DFT results

## NaMn(SO4)2 [C2/m]
r²SCAN+U results
m_h* at 8° from [101̄]: 5.4 m₀
m_h* (∥ b): 13 m₀
m_h* at 3° from [101]: 22 m₀

## K₇O₂I₂Cl [I4/mmm]
r²SCAN+rVV10 results
m_h (∥ ab): 1.4 m₀

## gamma-sodium ferrite
r²SCAN+U results
m_h (∥ ab): 3.6 m₀
m_h* (∥ c): 4.1 m₀

## IrSiS [P21/c]
r2SCAN results
effective mass of holes at 5° to the bc-plane normal: 1.1 m₀
hole effective mass perpendicular to that direction: 0.32 m₀

## MnPa2MoO8 [I-4m2]
r²SCAN+U results
m_h (∥ ab): 1.0 m₀
m_h* (∥ c): 6.2 m₀

## SrAlSiH [P3m1]
r2SCAN results
m_h (∥ ab): 0.67 m₀
m_h* (∥ c): 0.72 m₀

## BaSr₂WN₄ [Pbca]
r2SCAN results
m_h* (∥ b): 4.6 m₀
hole effective mass along the a axis: 6.1 m₀
m_h* (∥ c): 8.6 m₀

## KErMgCl₆ [P3̄1c]
r²SCAN+rVV10 results
m_h (∥ ab): 11 m₀
m_h* (∥ c): 4.0 m₀